Simulation summary

| compound | system | functional | remark | result |
|---|---|---|---|---|
| single gas-phase pair of neutral Cr and Pd atoms | lowest electronic state found, relative to the separate atoms | scalar-relativistic r²SCAN | not checked against measurements | two-body interaction energy at 0.25 Å separation 11226.4 eV; two-body interaction energy at 0.3 Å separation 7267.7 eV; two-body interaction energy at 0.35 Å separation 4877.8 eV; two-body interaction energy at 0.4 Å separation 3403.1 eV; two-body interaction energy at 0.45 Å separation 2440.9 eV; two-body interaction energy at 0.5 Å separation 1797.7 eV |
| an isolated pair of neutral Cr and Te atoms | lowest electronic state found, relative to the separate atoms | scalar-relativistic LDA | not checked against measurements | two-body interaction energy at 1.3 Å separation 45.49 eV; two-body interaction energy at 1.4 Å separation 29.18 eV; two-body interaction energy at 1.5 Å separation 18.14 eV; two-body interaction energy at 1.6 Å separation 10.56 eV; two-body interaction energy at 1.8 Å separation 2.120 eV; two-body interaction energy at 2 Å separation -1.599 eV |
| single gas-phase pair of neutral C and Hg atoms | lowest electronic state found, relative to the separate atoms | scalar-relativistic LDA | not checked against measurements | two-body interaction energy at 1.8 Å separation -1.103 eV; two-body interaction energy at 2 Å separation -1.537 eV |
| an isolated pair of neutral I and Lu atoms | lowest electronic state found, relative to the separate atoms | scalar-relativistic LDA | not checked against measurements | two-body interaction energy at 0.4 Å separation 8197.4 eV; two-body interaction energy at 0.45 Å separation 5631.5 eV; two-body interaction energy at 0.5 Å separation 3993.2 eV; two-body interaction energy at 0.6 Å separation 2161.9 eV; two-body interaction energy at 0.7 Å separation 1230.6 eV; two-body interaction energy at 0.8 Å separation 724.1 eV |
| single gas-phase pair of neutral He and Co atoms | lowest electronic state found, relative to the separate atoms | scalar-relativistic PBE0 | not checked against measurements | two-body interaction energy at 0.25 Å separation 758.8 eV; two-body interaction energy at 0.3 Å separation 491.2 eV; two-body interaction energy at 0.35 Å separation 329.1 eV; two-body interaction energy at 0.4 Å separation 227.7 eV; two-body interaction energy at 0.45 Å separation 162.3 eV; two-body interaction energy at 0.5 Å separation 118.8 eV |
| single gas-phase pair of neutral Co and Ni atoms | lowest electronic state found, relative to the separate atoms | scalar-relativistic ωB97M-V | not checked against measurements | two-body interaction energy at 0.6 Å separation 606.4 eV; two-body interaction energy at 0.7 Å separation 337.7 eV; two-body interaction energy at 0.8 Å separation 198.4 eV; two-body interaction energy at 0.9 Å separation 119.6 eV; two-body interaction energy at 1 Å separation 71.41 eV; two-body interaction energy at 1.1 Å separation 42.21 eV |
| single gas-phase pair of neutral Co and Lu atoms | lowest electronic state found, relative to the separate atoms | scalar-relativistic PBE0 | not checked against measurements | two-body interaction energy at 1.3 Å separation 23.10 eV; two-body interaction energy at 1.4 Å separation 12.42 eV; two-body interaction energy at 1.5 Å separation 6.191 eV; two-body interaction energy at 1.6 Å separation 2.663 eV; two-body interaction energy at 1.8 Å separation -0.198 eV; two-body interaction energy at 2 Å separation -1.120 eV |
| single gas-phase pair of neutral Ni and Zr atoms | lowest electronic state found, relative to the separate atoms | scalar-relativistic Hartree-Fock | not checked against measurements | two-body interaction energy at 0.25 Å separation 11334.5 eV; two-body interaction energy at 0.3 Å separation 7334.5 eV; two-body interaction energy at 0.35 Å separation 4893.9 eV; two-body interaction energy at 0.4 Å separation 3416.8 eV; two-body interaction energy at 0.45 Å separation 2438.4 eV; two-body interaction energy at 0.5 Å separation 1777.5 eV |